Crystal, Space group, Case, Theory, Remark, Result, lab value
GeC2N4, "Pn-3m, cubic", -, hybrid DFT (HSE06), -, density 1.579 g/cm³; mean distance to the nearest neighbour 1.278 Å; lattice constant a 6.848 Å; mean distance from the Ge site to its 4 nearest neighbours 1.769 Å, -
Ag3NaBr3I, "P4/mmm, tetragonal", -, SG4, -, mean electronic relative permittivity 5.816; long-wavelength refractive index (mean over directions) 2.412, -
TiGe, Pnma, -, DFT (r2SCAN), -, density 6.275 g/cm³; mean distance to the nearest neighbour 2.569 Å; lattice constant a 6.689 Å; lattice constant b 3.736 Å; lattice constant c 5.104 Å; mean distance from the Ti site to its 7 nearest neighbours 2.682 Å, "TiGe (orthorhombic, Pmm2): density 5.86 g/cm³"
Lu2OSeF2, "R-3m, rhombohedral", (11-20) plane strained biaxially by -1%, HSE12+SOC, -, calculated band gap 4.05 eV, -
PbRbSbBr6, "P312, trigonal", -, DFT (r2SCAN), -, energy of formation -1.23 eV/atom, -
CuBaBSe3, "C2/m, monoclinic", under 6 GPa pressure, hybrid DFT (HSE06), -, lowest optical phonon at the zone centre (negative if imaginary) -39.44 cm⁻¹, -
AuTi2C, "R-3m, rhombohedral", -, DFT-PBEsol, -, density of states within about 0.2 eV of the Fermi level 0.841 states/eV per atom; mean Fermi velocity 2.453 10⁵ m/s; shear modulus (Hill average) 65.71 GPa; Young's modulus (Hill average) 175.3 GPa; elastic constant C11 280.8 GPa; elastic constant C12 119.8 GPa, -
Ruddlesden-Popper SnBa2O4, "I4/mmm, tetragonal", (001) plane strained biaxially by +0.8%, DFT-PBEsol, without LO-TO splitting, top optical phonon 571 cm-1, -
Nb4N5, "I4/m, tetragonal", -, HSEsol, -, density of states within about 0.2 eV of the Fermi level 0.149 states/eV per atom, -
PtCa3O4, "I4/mmm, tetragonal", -, DFT (LDA), -, calculated band gap 1.88 eV, -
SrAsH, "P2_1/m, monoclinic", (010) plane strained biaxially by +0.8%, PET-OMAD-S (machine-learned potential), -, "energy relative to the unstrained cell 0.561 meV/atom; mean in-plane stress, positive in tension 0.504 GPa", -
GaAlSrSe4, "Ama2, orthorhombic", -, hybrid DFT (HSE06), doubtful, hole mass (harmonic mean over directions) 0.675 m_e, -
Ni4SrO8, "R-3m, rhombohedral", -, DFT (r2SCAN), -, largest spin moment on one atom 1.671 μB, -
NbAsP, "C2/m, monoclinic", -, DFT (r2SCAN), -, volume 17.2 Å³/atom, -
H5NBr2, "Imm2, orthorhombic", -, PET-OMAD-S+D3(BJ) (machine-learned potential), -, lowest optical phonon at the zone centre (negative if imaginary) 53.25 cm⁻¹, -
MoNbTiSi, "P4mm, tetragonal", using the TiNbMoGa cell parameters, DFT-PBEsol, -, calculated band gap 0.00 eV, -
Li2NaP, "Fm-3m, cubic", -, hybrid DFT (HSE06), -, calculated smallest direct gap 3.286 eV, -
AlGaCuRu, "F-43m, cubic", -, DFT-PBEsol, -, density of states within about 0.2 eV of the Fermi level 0.437 states/eV per atom; mean Fermi velocity 6.476 10⁵ m/s; shear modulus (Hill average) 37.34 GPa; Young's modulus (Hill average) 104.7 GPa; elastic constant C11 184.9 GPa; elastic constant C12 172.8 GPa, -
white tin (Sn), -, +3% strain applied along the [110] axis, DFT-PBEsol, -, phonon-limited resistivity at 300 K 10.3 μΩ cm, unstrained Sn (I41/amd): resistivity 11.4 μΩ cm (average value)
Zr2Ru3PtSi3, Amm2, -, DFT-PBEsol, without LO-TO splitting, top optical phonon 410 cm-1, -
Zn3CdMgTe5, "R3m, rhombohedral", -, DFT-PBEsol, -, bulk modulus 45 GPa, -
AgAlSe2, P42/m, -, DFT-PBEsol, -, lowest optical phonon at the zone centre (negative if imaginary) 28.30 cm⁻¹, -
Pb2BaO3, "Immm, orthorhombic", -, hybrid DFT (HSE06), -, calculated band gap 1.56 eV, -
RbK2P, Fm-3m, -, DFT-PBEsol, -, bulk modulus 17 GPa, -
VNbB2, "Pmc2_1, orthorhombic", -, HISS, -, volume 10.0 Å³/atom, -
Rb2TeO2F4, "I4/m, tetragonal", -, CAM-B3LYP, -, calculated band gap 8.52 eV, -
V6Mo3MnCr2, Cmmm, +1.2% uniaxial strain along [010], DFT-PBEsol, -, calculated band gap 0.00 eV, -
InB3P2As2, "Cm, monoclinic", -, PBEsol+D3(BJ), -, density of states within about 0.2 eV of the Fermi level 0.038 states/eV per atom, -
TiAuAgLi2S4, "I222, orthorhombic", -, B1WC, -, calculated smallest direct gap 2.554 eV, -
Lu2MgGeO6, "R3, rhombohedral", using the MgIn2GeO6 cell parameters, DFT (r2SCAN), -, static permittivity 12.6, -
Li2BaTe2, "I4/mmm, tetragonal", -, DFT (r2SCAN), doubtful, mean electron mass 0.43 m_e, -
AlScCu2Se4, "I-42m, tetragonal", (001) plane strained biaxially by +1.5%, r²SCAN+D3(BJ)+SOC, -, "energy relative to the unstrained cell 2.203 meV/atom; mean in-plane stress, positive in tension 1.041 GPa", -